First-principles data

bare wurtzite ZnO(10-10), ordered monolayer of the thiol C11H25NS (R-SH → RS* + H*, R = 11-aminoundecyl, H* on a surface anion)
functional: BEEF-vdW on rev-vdW-DF2 geometries
remark: this kind of calculation missed its lab check
packing density with the lowest energy per molecule (out of 2.98, 3.98 and 4.47): 2.98 molecules/nm²

AlN (0001) face with adsorbed fluorine (F/top-layer Al atomic ratio = 0.75), C atom (bonded to 2 H, O and C) of intact adsorbed EtOH, surface concentration Γ = 1.00 nm⁻²
functional: HSE06 ΔSCF on r²SCAN+rVV10 geometries
remark: not checked against measurements; the slab has an unscreened polarization field; a bond of the surface opens
core-level C 1s binding-energy shift (relative to C bonded to 2 H, O and C in gaseous EtOH): 0.34 eV

hydroxylated m-HfO2(-111) (2.3 terminal OH nm⁻², 2.3 bridging OH nm⁻²), reaction O-H* + TiF4 → O-TiF3* + HF (first ligand exchange), 1.31 nm² supercell
functional: r²SCAN+rVV10
highest occupied level of the slab (after the step, with any gaseous product gone, relative to vacuum): -7.60 eV
lowest unoccupied level of the slab (after the step, with any gaseous product gone, relative to vacuum): -3.66 eV
change in the cell's outward dipole (after the step, with any gaseous product gone, from the surface before the step): -0.41 e Å

amorphous In-Ga mixed oxide with a molar In-to-Ga ratio of 1:1, 36 In atoms, defect-free, melt-quenched sample 8
functional: r2SCAN
remark: not checked against measurements; a learned potential made the glass
mean initial-state In 1s binding-energy shift (of the 17 bonded to 5 O, relative to the mean of all): 0.08 eV
mean initial-state In 1s binding-energy shift (of the 18 bonded to 6 O, relative to the mean of all): -0.07 eV

sphalerite ZnTe, substitutional Pt impurity at the Zn site (Pt_{Zn})
functional: DD-RSH-CAM
distance from the Pt atom to its nearest neighbour, Te (charge -2): 2.56 Å
displacement of the Pt atom from the lattice site (charge -2): 0.03 Å

tetragonal Ti2CN (No. 141), Be interstitial migration, chemically ordered alloy
functional: RPBE on r²SCAN geometries
remark: not checked against measurements
migration barrier (along [100]): 1.69 eV
migration barrier (in all three dimensions): 1.82 eV
solution energy at the highest saddle (against bulk Be): 4.85 eV

pyridine adsorbed on Si(111), with one F on each top Si atom, coverage 0.87 per nm², intact
functional: r²SCAN+rVV10
remark: an idealized termination
deformation energy of the surface: 1.76 eV
deformation energy of the adsorbate: 0.04 eV
interaction energy of the deformed adsorbate and surface: -2.23 eV
nonlocal dispersion term of the adsorption energy: -0.36 eV

amorphous Ga2O3, Ga atom (bonded to 4 O; 3.40 Å from the defect) at an O vacancy holding one H (charge -1; as H on metal; the missing O was bonded to 3 Ga; nearest metals Ga at 2.0 Å, Ga at 2.0 Å, Ga at 2.6 Å, Ga at 2.7 Å and Ga at 3.0 Å)
functional: r2SCAN
remark: not checked against measurements; a learned potential made the glass; metals trap two of the electrons; without the cell's charged background, about 0.2 eV higher per unit of positive charge; with the core hole its sign may differ
initial-state Ga 1s binding-energy shift (relative to its element's mean in the defect-free film): -0.03 eV
initial-state Ga 1s binding-energy shift (relative to the same atom without the defect): -0.14 eV

SiO2 on Si0.5Ge0.5(001) pseudomorphic to Si, Si atom (bonded to 1 O at 1.67 Å, 1 Si at 2.38 Å and 1 Ge at 2.43 Å; 1.4 Å from the defect's centre; 0.6 Å into the Si0.5Ge0.5 from the interface) at an O vacancy (charge 0; 0.2 Å into the Si0.5Ge0.5 from the interface) in a stack
functional: r²SCAN ΔSCF on HSE06 geometries
remark: atoms' shifts narrowly missed their lab check; one small model of the interface; the alloy is an ordered stand-in; the frozen core made Si's shifts 12% too large in test molecules
core-level Si 2p binding-energy shift (relative to the same atom without the defect): -0.72 eV

MeOH adsorbed on Ge(110), with one H on each top Ge atom, not dissociated, surface concentration 0.74E14 cm-2
functional: r²SCAN+rVV10
shortest nonbonded distance from adsorbate O to surface Ge: 3.29 Å
largest change in C-H bond length on adsorption: 0.002 Å
largest change in O-H bond length on adsorption: 0.002 Å
largest change in C-O bond length on adsorption: 0.001 Å

amorphous Ga-Zn mixed oxide with a molar Ga-to-Zn ratio of 1:5, O atom (bonded to 1 Ga and 3 Zn; to 1 Ga and 2 Zn without the defect; 3.69 Å from the defect) at an O vacancy (charge 0; the missing O was bonded to 1 Ga and 3 Zn; nearest metals Ga at 1.4 Å, Zn at 1.7 Å, Zn at 2.0 Å, Zn at 2.3 Å and Zn at 3.4 Å)
functional: r2SCAN
remark: not checked against measurements; a learned potential made the glass; with the core hole its sign may differ
initial-state O 1s binding-energy shift (relative to its element's mean in the defect-free film): -0.01 eV
initial-state O 1s binding-energy shift (relative to the same atom without the defect): 0.21 eV

supported In_6 on the bare CoSi2(111) surface terminated by the Si-Co-Si trilayer, most stable configuration found, no reaction with the surface
functional: r²SCAN+rVV10
remark: this method missed its lab check; a larger cell may hold a lower, longer shape
binding energy per atom against isolated adatoms (positive if bound): -0.38 eV
energy to detach one atom as an isolated adatom: -0.96 eV
binding energy per atom against free atoms (positive if bound): 3.08 eV
energy to split into adsorbed clusters of 4 and 2 atoms: -1.55 eV
energy to split into adsorbed clusters of 3 and 3 atoms: -1.55 eV